{"formula": "TiNiZnIn", "sg": "F-43m", "xc": "GGA-PBEsol", "D(E) averaged from about 0.4 eV below to about 0.4 eV above EF [states/eV per atom]": 0.555}
{"formula": "Cl2 H3 Rb5", "sg": "C2/m, No. 12", "case": "(0 1 0) face, t_film = 8.7 Å", "xc": "GGA-PBEsol", "remark": "doubtful: the cells may differ in a second way, such as a distortion that only some of them made, so their differences needn't come from the stated change", "theoretical band gap [eV]": 2.75}
{"formula": "Ge1 Sb1 Te3", "case": "2D slab", "xc": "r2SCAN meta-GGA", "cell parameter a [Å]": 4.135, "b lattice parameter [Å]": 7.064, "thickness between the outermost atoms [Å]": 7.290}
{"formula": "Al4 Ba1 Sr1", "sg": "F-43m, No. 216", "case": "neutral Sr-on-Ba antisite defect, 24 atoms per supercell", "xc": "r2SCAN meta-GGA", "D(E) averaged from about 0.4 eV below to about 0.4 eV above EF [states/eV per atom]": 0.474}
{"formula": "Ag2 Cd1 S2 Se2 Si1", "sg": "Fmm2, No. 42", "case": "(1 1 0) face, t_film = 11.3 Å", "xc": "r2SCAN meta-GGA", "theoretical band gap [eV]": 1.36}
{"formula": "Ga1 Ge1 N1 Sr2", "sg": "P2_1/m, No. 11", "xc": "r2SCAN meta-GGA", "average bond length from Ge to its 2 closest atoms [Å]": 2.454}
{"formula": "Ga4 Pd1 Sc1", "sg": "P2_1/m, No. 11", "case": "neutral vacant Pd site, 24-atom supercell, referenced to the pure elements", "xc": "HSE06 hybrid DFT", "remark": "doubtful: it includes the strain energy of another functional's geometry", "formation enthalpy [eV]": 1.93}
{"formula": "Ba4AgGe", "sg": "C2/c", "case": "neutral Ge-on-Ag antisite, 24-atom cell", "xc": "r2SCAN meta-GGA", "remark": "doubtful: the average over energy may be far from the value at the Fermi level itself, and can even change the other way", "D(E) averaged from about 0.4 eV below to about 0.4 eV above EF [states/eV per atom]": 0.761}